{"compound": "AlAuPt2", "space_group": "P4/mmm", "method": "MS1", "DOS within ~0.2 eV of EF [states/eV per atom]": 0.272}
{"compound": "HfCe2N2S2", "space_group": "I4/mmm", "method": "DFT (PBEsol)", "remark": "doubtful", "DOS within ~0.2 eV of EF [states/eV per atom]": 1.913}
{"compound": "VMoNi8", "space_group": "P4/m", "system": "-1.6% uniaxial strain along [100]", "method": "r²SCAN+SOC", "DOS within ~0.2 eV of EF [states/eV per atom]": 1.113}
{"compound": "B2 RuAl", "space_group": "Pm-3m", "system": "-1.6% biaxial strain in the (110) plane", "method": "r2SCAN meta-GGA", "DOS within ~0.2 eV of EF [states/eV per atom]": 0.722, "mean Fermi speed [10⁵ m/s]": 5.992, "strain-induced change in total energy [meV atom⁻¹]": 9.537, "direction-averaged in-plane stress σip (positive for tension) [GPa]": -7.477}
{"compound": "Ni2LuMgP2", "space_group": "P-3m1", "method": "HSE12s", "DOS within ~0.2 eV of EF [states/eV per atom]": 0.209}
{"compound": "OsCr8", "space_group": "I4/mmm", "method": "DFT-LDA", "DOS within ~0.2 eV of EF [states/eV per atom]": 1.013}
{"compound": "Mo2VTiO6", "space_group": "R3", "method": "r2SCAN meta-GGA", "remark": "doubtful: the run may have ended in a false, metastable or unconverged electronic or spin state", "DOS within ~0.2 eV of EF [states/eV per atom]": 0.314, "degree of spin polarisation around EF [%]": -28.68, "largest atomic spin magnetic moment [μB]": 1.643}
{"compound": "Y3C2", "space_group": "R-3m", "system": "+1.6% biaxial strain in the (11-20) plane", "method": "r²SCAN-L", "DOS within ~0.2 eV of EF [states/eV per atom]": 0.284}
{"compound": "MnMoVGe", "space_group": "F-43m", "method": "SOGGA", "remark": "not the ground state", "DOS within ~0.2 eV of EF [states/eV per atom]": 0.884, "mean Fermi speed [10⁵ m/s]": 2.745, "degree of spin polarisation around EF [%]": 0.51, "G_Hill [GPa]": 69.12, "polycrystalline Young's modulus (Hill) [GPa]": 186.7, "C11 [GPa]": 266.4}
{"compound": "Sc4P3S", "space_group": "Cmmm", "system": "under biaxial strain of +1.6% in the (100) plane, other dimensions fixed", "method": "r²SCAN+D3(BJ)-ATM", "DOS within ~0.2 eV of EF [states/eV per atom]": 0.218, "strain-induced change in total energy [meV atom⁻¹]": 7.368, "direction-averaged in-plane stress σip (positive for tension) [GPa]": 3.893}
{"compound": "W2N3Br3", "space_group": "Pm", "method": "rev-vdW-DF2", "DOS within ~0.2 eV of EF [states/eV per atom]": 0.365}
{"compound": "CoTiHfSi2", "space_group": "I-4m2", "method": "PBEsol+SOC", "DOS within ~0.2 eV of EF [states/eV per atom]": 0.977, "largest atomic spin magnetic moment [μB]": 0.570, "highest atom-resolved orbital moment mL in absolute value [μB]": 0.025}
{"compound": "Pt4MnNb5", "space_group": "P4/mmm", "method": "r2SCAN meta-GGA", "remark": "doubtful", "DOS within ~0.2 eV of EF [states/eV per atom]": 0.804}
{"compound": "LuScMn4C4", "space_group": "F222", "system": "+2.4% biaxial strain in the (001) plane", "method": "r2SCAN meta-GGA", "DOS within ~0.2 eV of EF [states/eV per atom]": 0.740, "strain-induced change in total energy [meV atom⁻¹]": 15.14, "direction-averaged in-plane stress σip (positive for tension) [GPa]": 9.161}
{"compound": "PtCo6Ni", "space_group": "P-6m2", "method": "PBEsol+SOC", "DOS within ~0.2 eV of EF [states/eV per atom]": 0.739, "largest atomic spin magnetic moment [μB]": 1.675, "highest atom-resolved orbital moment mL in absolute value [μB]": 0.070}
{"compound": "CrMn2GeS6", "space_group": "R3", "system": "ε_[0001] = +1.5%, uniaxial", "method": "r2SCAN meta-GGA", "DOS within ~0.2 eV of EF [states/eV per atom]": 0.211, "degree of spin polarisation around EF [%]": 40.72, "largest atomic spin magnetic moment [μB]": 3.640}
{"compound": "AuMgBa6", "space_group": "I4/mmm", "method": "vdW-DF-cx", "DOS within ~0.2 eV of EF [states/eV per atom]": 1.217}
{"compound": "BiMg5Ga2", "space_group": "I4/mmm", "method": "r²SCAN+rVV10", "DOS within ~0.2 eV of EF [states/eV per atom]": 0.373}
{"compound": "Ru7Pt", "space_group": "Fmm2", "system": "-1% uniaxial strain along [010]", "method": "DFT (PBEsol)", "DOS within ~0.2 eV of EF [states/eV per atom]": 0.843, "strain-induced change in total energy [meV atom⁻¹]": 2.723, "uniaxial normal stress (compression negative) [GPa]": -6.250}
{"compound": "yttrium phosphide (YP)", "space_group": "Fm-3m", "method": "HSE06 hybrid DFT", "DOS within ~0.2 eV of EF [states/eV per atom]": 0.054}
{"compound": "RuTi3", "space_group": "Fm-3m", "system": "external pressure of 7.5 GPa", "method": "r2SCAN meta-GGA", "DOS within ~0.2 eV of EF [states/eV per atom]": 0.729, "mean Fermi speed [10⁵ m/s]": 4.150, "degree of spin polarisation around EF [%]": -2.12, "largest atomic spin magnetic moment [μB]": 1.223}
{"compound": "Zr3KO6", "space_group": "Cm", "method": "N12", "DOS within ~0.2 eV of EF [states/eV per atom]": 0.490}
{"compound": "SnGa3Zn4Sr2", "space_group": "P-4m2", "system": "under biaxial strain of +2.4% in the (110) plane, other dimensions fixed", "method": "DFT (PBEsol)", "DOS within ~0.2 eV of EF [states/eV per atom]": 0.359, "strain-induced change in total energy [meV atom⁻¹]": 9.268, "direction-averaged in-plane stress σip (positive for tension) [GPa]": 2.926}
{"compound": "PtCo3Fe4", "space_group": "I4/mmm", "method": "r2SCAN meta-GGA", "DOS within ~0.2 eV of EF [states/eV per atom]": 0.558, "degree of spin polarisation around EF [%]": -55.74, "largest atomic spin magnetic moment [μB]": 2.993}
{"compound": "TaFeSr2O6", "space_group": "P4/mmm", "method": "DFT (PBEsol)", "DOS within ~0.2 eV of EF [states/eV per atom]": 0.266, "degree of spin polarisation around EF [%]": -42.75, "largest atomic spin magnetic moment [μB]": 2.973}
{"compound": "Pt4FeMn3", "space_group": "P4/mmm", "method": "HISS", "remark": "not the ground state", "DOS within ~0.2 eV of EF [states/eV per atom]": 0.190, "degree of spin polarisation around EF [%]": -8.10, "largest atomic spin magnetic moment [μB]": 4.477}
{"compound": "SnNi6Sr2", "space_group": "C2/m", "method": "MGGAC", "DOS within ~0.2 eV of EF [states/eV per atom]": 0.801}
{"compound": "CeIrSn3", "space_group": "I4mm", "method": "MS1", "DOS within ~0.2 eV of EF [states/eV per atom]": 0.413, "degree of spin polarisation around EF [%]": 25.23, "largest atomic spin magnetic moment [μB]": 0.976}
{"compound": "FeCaSrRaO6", "space_group": "F-43m", "method": "r²SCAN+rVV10", "DOS within ~0.2 eV of EF [states/eV per atom]": 0.411, "degree of spin polarisation around EF [%]": -99.93, "largest atomic spin magnetic moment [μB]": 2.378}
{"compound": "Ru2TiTa", "space_group": "Pmma", "method": "DFT (PBEsol)", "DOS within ~0.2 eV of EF [states/eV per atom]": 0.601}
{"compound": "AlIrTiCa", "space_group": "P4/nmm", "system": "under biaxial strain of -1.5% in the (110) plane, other dimensions fixed", "method": "DFT (PBEsol)", "remark": "doubtful: the average over energy may be far from the value at the Fermi level itself, and can even change the other way", "DOS within ~0.2 eV of EF [states/eV per atom]": 0.355}
{"compound": "Hg2MgSSe2", "space_group": "P3m1", "method": "DFT (PBEsol)", "DOS within ~0.2 eV of EF [states/eV per atom]": 0.395}